According to GGA-PBEsol, Lu2O2Se (lutetium oxyselenide) [P63/mmc] has a bulk modulus B_0 of 128 GPa. At the GGA-PBEsol level, CsTiSe2 [C2/c] shows a bulk modulus B_0 of 15 GPa. At the MACE-MPA-0 (machine-learned potential) level, ScCo2Ga3 [Cmcm] shows a bulk modulus B_0 of 111 GPa. At the PET-OMat-S (machine-learned potential) level, Ag4Cu5 [C2/m] shows a bulk modulus B_0 of 110 GPa. At the GGA-PBEsol level, Fe9AlGa2 [Immm] shows a bulk modulus B_0 of 200 GPa. According to SevenNet-0+D3(BJ) (machine-learned potential), Ca4H2F2BrCl3 [Fmm2] has a bulk modulus B_0 of 55 GPa. At the MACE-MPA-0 (machine-learned potential) level, RhNi2Pt2 [C2/m] shows a bulk modulus B_0 of 229 GPa. According to SevenNet-0 (machine-learned potential), FeCoNi6 [Cmcm] has a bulk modulus B_0 of 204 GPa. At the MACE-MPA-0 (machine-learned potential) level, RbTlZn2Sb2 [P-3m1] shows a bulk modulus B_0 of 28 GPa. According to PET-OMAD-S (machine-learned potential), Ba4Sr4Ca5 [I4/m] has a bulk modulus B_0 of 12 GPa. At the PET-OMat-S (machine-learned potential) level, YScZnIn [P42/mmc] shows a bulk modulus B_0 of 63 GPa. According to GGA-PBEsol, BaLaCuS3 [P21/m] has a bulk modulus B_0 of 56 GPa.